DFT results

Calculations on Ru_Si at the coincidence-site-lattice interface between Si-terminated CoSi2(111) and bilayer graphene (one solute atom in 1.10 nm², cells matched 3:7 at the surfaces, in-plane twist 10.9°, graphene strains 0.1% and 0.1%) with r2SCAN+rVV10 (remark: not checked against measurements; an idealized interface, with no sites tried inside the graphene; the solute relaxes over 1 Å off that site) yield a segregation energy at the most stable site, relative to a substitutional site in bulk CoSi2 (negative = favorable segregation) of -0.67 eV.